With r2SCAN+D3(BJ)-ATM, we obtain for VZn<sub>3</sub> (Pm-3m) a near-Fermi-level density of states (DOS, window half-width ≈ 0.2 eV) of 0.456 states/eV per atom and an average electron speed at the Fermi level of 3.911 10⁵ m/s.
With PET-OMat-S (machine-learned potential), we obtain for Cs<sub>2</sub>HfBr<sub>5</sub>I (I4mm) a volume per atom of 41.2 Å3/atom.
Calculations on Cu3Au-type TaIr<sub>3</sub> with rev-vdW-DF2 yield a minimum optical phonon frequency ω<sub>min</sub> at the Γ point (imaginary modes negative) of 125.0 1/cm.
Calculations on AgHg<sub>2</sub>BSe<sub>4</sub> (I-4) ((001)-plane biaxial strain: -0.8%) with DFT-r2SCAN yield an a of 5.762 Å, a c of 11.57 Å, a calculated density of 7.223 g/cm^3, an avg. NN distance r<sub>NN</sub> of 2.299 Å, a d<sub>min</sub>(Hg–first shell) of 2.675 Å and a largest Hg–ligand distance in the first coordination shell of 2.717 Å.
With HISS, we obtain for CsKCd<sub>2</sub>AsP (C2/m) a volume per atom of 31.3 Å3/atom.
With DFT-r2SCAN, we obtain for BaAu<sub>2</sub>SnS<sub>4</sub> (I222) (remark: without LO-TO splitting) a top zone-centre optical mode of 340 1/cm.
Calculations on Hf2PdPt5 (I4/mmm) with rSCAN (remark: doubtful: it includes the strain energy of another functional's geometry) yield an E<sub>f</sub> of -1.13 eV/atom.
With DFT-r2SCAN, we obtain for SrAu<sub>2</sub>Al (R-3m) (in the SrPt<sub>2</sub>Al lattice) a resistivity ρ at 300 K of 11.4 micro-ohm cm.
With DFT-HSE06, we obtain for trilithium tantalate (I-42m) a minimum optical phonon frequency ω<sub>min</sub> at the Γ point (imaginary modes negative) of 254.1 1/cm.
Calculations on pyrite-type magnesium dioxide ((001)-plane biaxial strain: -4.5%) with PBEsol+D3 yield a ΔE vs. the undeformed cell of 38.14 meV/atom and a mean in-plane normal stress in the tension-positive convention of -15.20 GPa.
Calculations on YIn<sub>3</sub>Cu<sub>4</sub>O<sub>8</sub> (R-3m) with DFT-r2SCAN yield a maximum zone-centre vibrational frequency of the computational cell of 670.9 1/cm and a mixing energy relative to YCuO<sub>2</sub> and InCuO<sub>2</sub> in the R-3m structure of 19.77 meV/atom.
With DFT-r2SCAN, we obtain for Cs<sub>2</sub>KNaOI<sub>2</sub> (Immm) ((001)-plane biaxial strain: +1.2%) an a of 4.902 Å, a lattice parameter b of 5.865 Å, a c of 18.91 Å, a calculated density of 3.652 g/cm^3, an avg. NN distance r<sub>NN</sub> of 2.927 Å and a d<sub>min</sub>(O–first shell) of 2.451 Å.
With HSE03, we obtain for ZrNi2Cu3 (P6/mmm) (remark: without LO-TO splitting) a top zone-centre optical mode of 353 1/cm.
With LDA (VWN), we obtain for GeSnS<sub>2</sub> (Amm2) (remark: doubtful: the gap is so narrow that the bands may be inverted) an average electron effective mass of 0.19 m₀.
With HSE12, we obtain for Ge<sub>7</sub>C (Amm2) a minimum optical phonon frequency ω<sub>min</sub> at the Γ point (imaginary modes negative) of 59.85 1/cm.
With TM, we obtain for MgZnS2 (R3m) (-4.5% biaxial strain in the (0001) plane) a volume per atom of 19.7 Å3/atom.